Mg2SiO4 (Cmc21), Ru substituting for Mg (4-fold site), 1 in 12
functional: PET-OMat-S (machine-learned potential)
substitution energy: 6.22 eV

AgO₃Sb (#12), bismuth-on-antimony substitution (Bi_Sb), 1 in 6
functional: HSE
substitution energy: 2.65 eV

AuSb (#166), bismuth-on-antimony substitution (Bi_Sb), 1 in 14
functional: GAM
remark: doubtful: it includes the strain energy of another functional's geometry
substitution energy: -0.06 eV

3R beta-CCuNS, tellurium-on-nitrogen substitution (Te_N), 1 in 13
functional: DFT-LDA
remark: doubtful: it includes the strain energy of another functional's geometry
substitution energy: 4.38 eV

Y8SiSe3S4 (R-3m), Te substituting for Se, 1 in 6
functional: r²SCAN
substitution energy: 1.25 eV

Cu₂MgS₄Sb (#121), lithium-on-copper substitution (Li_Cu), 1 in 8
functional: HSE
remark: doubtful: it includes the strain energy of another functional's geometry
substitution energy: -1.63 eV

AgPdZr (#129), tungsten-on-zirconium substitution (W_Zr), 1 in 8
functional: SOGGA
remark: doubtful
substitution energy: 1.22 eV

GeInNa (#216), magnesium-on-sodium substitution (Mg_Na), 1 in 8
functional: HSE
remark: doubtful: it includes the strain energy of another functional's geometry
substitution energy: 0.36 eV

MoP₂ (#36), nickel-on-molybdenum substitution (Ni_Mo), 1 in 12
functional: HSE
substitution energy: 2.30 eV

Ba₂Bi₂Zn (#15), mercury-on-zinc substitution (Hg_Zn), 1 in 6
functional: r²SCAN+D3(BJ)
substitution energy: 0.21 eV

zinc-blende BP, chromium-on-boron substitution (Cr_B), 1 in 27
functional: PET-OMat-S (machine-learned potential)
substitution energy: 3.46 eV

Ca₂NNiPt (#123), lead-on-platinum substitution (Pb_Pt), 1 in 6
functional: SG4
substitution energy: 0.77 eV

KTlO2 (R-3m), Ga substituting for Tl, 1 in 13
functional: DFT-LDA
remark: doubtful: it includes the strain energy of another functional's geometry
substitution energy: -2.38 eV

TiPdPb (F-43m), Sb substituting for Pb, 1 in 8
functional: r²SCAN+rVV10
substitution energy: -0.64 eV

As₂Ga₃N (#20), germanium-on-gallium substitution (Ge_Ga) (next to 2 N), 1 in 12
functional: HSE
substitution energy: 1.90 eV

ordered W₀.₈Mo₀.₂S₂ (#160), phosphorus-on-sulfur substitution (P_S) (site 5 of 10), 1 in 30
functional: rVV10
substitution energy: 1.73 eV